Computed values

V_Si near the SiO$_{2}$/4H-SiC(1-100) interface, 5.5 Å inside the 4H-SiC as measured from interface 1, site with 4 bonds to C
functional: TASK
remark: one site in one model; a metastable level in HSE06; the defect moves or rebonds away from this site; the same calculation in HSE06 missed its lab check
transition level above valence band of 4H-SiC (+1/-1): 1.45 eV